Computed values

formula & symmetry & case & method & result \\
\hline
ScKO2 & R-3m, #166 & - & Boltzmann equation in r2SCAN & wave-like tunneling fraction of the lattice thermal conductivity at 300 K from the Boltzmann transport equation with r2SCAN 1.95 %; κL,max/κL,min at 300 K (r2SCAN, BTE) 1.58; 300 K lattice thermal conductivity (LTC) in the lowest-κ direction from r2SCAN Boltzmann transport calculations 7.17 W m⁻¹ K⁻¹; average phonon broadening relative to mode frequency at 300 K from the BTE with the r2SCAN functional 1.94 %; mean phonon thermal conductivity at 300 K calculated with the r2SCAN functional 9.93 W m⁻¹ K⁻¹ \\
GaGeSbO6 & P42nm, #102 & - & DFT-HSE06 & κL along the highest-κL direction (BTE, HSE06, 300 K) 30.77 W m⁻¹ K⁻¹ \\
Ti2In2N & R-3m & (0001) surface & DFT-r2SCAN & surface energy γ 0.63 J/m^2 \\
NiTiY & P4/nmm, #129 & - & r2SCAN, with independent particles & extinction coefficient k of the film at 365 nm 2.72; film refractive index at 365 nm 2.54 \\
HfCuRbTe3 & Pnma, #62 & temperature: 300, grain: 20 & DFT-r2SCAN & maximum directional lattice thermal conductivity at 300 K from the Boltzmann transport equation with r2SCAN 1.75 W m⁻¹ K⁻¹; isotope-pure κph at T = 300 K, averaged over directions (BTE, r2SCAN) 0.99 W m⁻¹ K⁻¹; r2SCAN BTE 4ph share of heat-carrying phonon scattering at T = 300 K 11.0 %; phonon mean free path at 50% cumulative lattice thermal conductivity at 300 K (BTE, r2SCAN) 12.4 nm; phononic thermal conductivity κph parallel to the crystallographic a axis at 300 K from the BTE at the r2SCAN level 0.89 W m⁻¹ K⁻¹; κL along b at 300 K (r2SCAN, phonon BTE) 1.75 W m⁻¹ K⁻¹ \\
CuMg4La & P-62m, #189 & - & DFT-r2SCAN & formation energy from the elements -0.13 eV/atom \\
La2ZnNiO6 & P21/c & - & r2SCAN+U & calculated density 7.18 g/cm³; energy relative to competing phases 2 meV/atom \\
In3Co & P42/mnm, #136 & - & r2SCAN with the coupling to phonons & γ (r2SCAN, with SOC correction if any) 2.50 mJ/(mol K²) \\
Ag5Mg2Li5(111) & C2/m, #12 & - & DFT-r2SCAN & surface energy γ 0.76 J/m^2 \\
CrNb4Si3 & I4/mcm, #140 & - & DFT-PBEsol & V/N 14.8 Å³/atom \\
Nb2Cr2C3 & R-3m & (0001) surface & DFT-r2SCAN & E_vac − EF 4.10 eV \\
BaCdSbF & P4/nmm & - & HSEsol & calculated VBM–CBM gap 0.84 eV \\